Crystal	Theory	Remark	Result
Fm-3m Ni(111) on P3112 V6C5(0001)	r2SCAN+rVV10	-	work of separation 5.05 J/m²; shortest interatomic distance across the interface 1.85 Å; work function difference (Ni minus V6C5) -0.679 eV
B1 KF(100)/zinc-blende BN(100) interface, fit 2	r2SCAN+rVV10	-	work of separation 1.24 J/m²; shortest interatomic distance across the interface 1.66 Å; dipole-induced potential shift at the interface -5.05 eV
cubic SrTiO3(110)/chalcopyrite MgGeP2(110) interface	r2SCAN+rVV10	-	work of separation 1.35 J/m²; shortest interatomic distance across the interface 1.91 Å; dipole-induced potential shift at the interface -1.71 eV
rhombohedral RbNdS2(10-14)/cubic CdTe(110) interface	r2SCAN+rVV10	-	work of separation 0.382 J/m²; shortest interatomic distance across the interface 2.59 Å; dipole-induced potential shift at the interface -1.12 eV
rhombohedral BaTiF6(01-12)/sillenite-type Bi12GeO20(110) interface	r2SCAN+rVV10	-	work of separation 0.466 J/m²; shortest interatomic distance across the interface 2.53 Å; dipole-induced potential shift at the interface 0.524 eV
P42/mnm SnO2(100) on Cc BiScO3(010), fit 2	r2SCAN+rVV10	-	work of separation 2.28 J/m²; shortest interatomic distance across the interface 2.00 Å
trigonal BaSb2O6(10-12)/hexagonal GaN(11-20) interface	r2SCAN+rVV10	-	work of separation 1.55 J/m²; shortest interatomic distance across the interface 1.94 Å; dipole-induced potential shift at the interface -0.623 eV
hexagonal GaN(10-10)/monoclinic InTaO4(010) interface	r2SCAN+rVV10	-	work of separation 2.13 J/m²; shortest interatomic distance across the interface 1.95 Å; dipole-induced potential shift at the interface 0.545 eV
cubic LiBr(100)/cubic MgSe(100) interface	r2SCAN+rVV10	-	work of separation 0.693 J/m²; shortest interatomic distance across the interface 2.66 Å; dipole-induced potential shift at the interface -0.543 eV
P42/mnm MgF2(101) on P63/mmc InSe(0001)	r2SCAN+rVV10	-	work of separation 0.228 J/m²; shortest interatomic distance across the interface 2.98 Å; dipole-induced potential shift at the interface 0.326 eV
Fm-3m MgO(100) on F-43m SiC(110)	r2SCAN+rVV10	-	work of separation 1.85 J/m²; shortest interatomic distance across the interface 1.74 Å; dipole-induced potential shift at the interface -2.40 eV
hexagonal PtSb(10-10)/cubic SrO(100) interface	r2SCAN+rVV10	this method failed a lab check: work of separation	work of separation 0.509 J/m²
cubic Ir(111)/body-centered cubic Nb(110) interface, fit 2	r2SCAN+rVV10	-	work of separation 5.96 J/m²; shortest interatomic distance across the interface 2.50 Å; work function difference (Ir minus Nb) 0.920 eV
tetragonal MgF2(100)/orthorhombic GeF2(011) interface	r2SCAN+rVV10	-	work of separation 0.530 J/m²; shortest interatomic distance across the interface 1.97 Å; dipole-induced potential shift at the interface -0.0410 eV
hexagonal VB2(10-11)/orthorhombic Bi2GeO5(110) interface	r2SCAN+rVV10	this method failed a lab check: work of separation	work of separation 0.839 J/m²
cubic CdSe(110)/P-AuBr(001) interface	r2SCAN+rVV10	-	work of separation 0.205 J/m²; shortest interatomic distance across the interface 3.34 Å; dipole-induced potential shift at the interface 0.304 eV